Within PBEsol on HSE06 geometries, the Au–Mn complex (Au_Si–Mn_i) in Si-I (charge +1, spin 3/2, about C3v symmetry, nucleus: Si with 4 Si at 2.34 to 2.42 Å and 1 Mn at 2.51 Å, 2.51 Å from the atom with the most spin, mean of 3 alike) (remark: may be spin-contaminated; sensitive to the k-mesh; the isotropic part lacks core polarization) is found to have an isotropic ²⁹Si hyperfine coupling a of 2.23 MHz and an axial ²⁹Si hyperfine coupling b (A∥ = a + 2b) of 2.11 MHz.